{"compound": "VZr3Se5Te3", "space_group": "P3m1", "method": "HSE03", "magnetic moment [Bohr magnetons per atom]": 0.1}
{"compound": "ordered Co₂Si₀.₅Ge₀.₅", "space_group": "#26", "method": "PBEsol", "magnetic moment [Bohr magnetons per atom]": 0.2}
{"compound": "Ti₂NbCo₃", "space_group": "#38", "system": "external pressure of 5 GPa", "method": "PBEsol", "magnetic moment [Bohr magnetons per atom]": 0.4}
{"compound": "CaMnTeSO₈", "space_group": "#156", "method": "DD-r²SCANH", "magnetic moment [Bohr magnetons per atom]": 0.4}
{"compound": "La2Rh4FeP3", "space_group": "P-4m2", "method": "AM05", "magnetic moment [Bohr magnetons per atom]": 0.3}
{"compound": "MgVF6", "space_group": "P4/mmm", "system": "P4/mmm order with 33% unlike pairs", "method": "r²SCAN", "magnetic moment [Bohr magnetons per atom]": 0.1}
{"compound": "Fe₅PdNi₆", "space_group": "#65", "method": "r²SCAN", "magnetic moment [Bohr magnetons per atom]": 1.6}
{"compound": "Co₅Ni", "space_group": "#65", "method": "PBEsol+SOC", "magnetic moment [Bohr magnetons per atom]": 1.5}